Computed values

Task: estimate the DFT-r2SCAN result for silver at the tin position (site 2 of 2) in monoclinic Cu2Cd3Sn3O8 (C2) (1 out of 6).
Answer: mean dopant-site bond length (CN = 4) 2.825 Å and ΔV_atom/V_atom 1.441 %

Task: estimate the DFT-PBEsol result for Mg substituting for Ag in CaAgPO4 (Cmcm) (1 in 4).
Answer: mean dopant-site bond length (CN = 4) 2.026 Å and ΔV_atom/V_atom 1.212 %

Task: estimate the DFT-PBE result for Sn substituting for Ti (site 2 of 2) in ZrTi2H3 (Pm) (1 in 8).
Answer: mean dopant-site bond length (CN = 4) 2.990 Å and ΔV_atom/V_atom -1.852 %

Task: estimate the DFT-PBEsol result for mercury at the indium position in cubic InTiF4 (P-43m) (1 out of 4) (remark: doubtful).
Answer: mean dopant-site bond length (CN = 4) 3.127 Å

Q: What does DFT-PBEsol give for antimony at the magnesium position in tetragonal KMgScN2 (P-4m2) (1 out of 8)?
A: The mean dopant-site bond length (CN = 4) is 2.242 Å and the ΔV_atom/V_atom is 4.223 %.

Q: What does PBE+D3(BJ) give for boron at the beryllium position in orthorhombic beryllium bromide (Ibam) (10% B doping) (remark: doubtful: the cells may differ in a second way, such as a distortion that only some of them made, so their differences needn't come from the stated change)?
A: The mean dopant-site bond length (CN = 4) is 2.227 Å.